First-principles data

Crystal	Space group	Case	Functional	Shortest bromine-molybdenum distance [Å]	Shortest bromine-nitrogen distance [Å]	Br offset from the closest perfect-lattice N position (a vacancy) [Å]
MoN	Pnma, No. 62	Br_i, most stable configuration, Br on the site of a displaced N atom, 6 Mo and 8 N neighboring Br, host N left off lattice positions	r²SCAN	2.41	2.72	0.02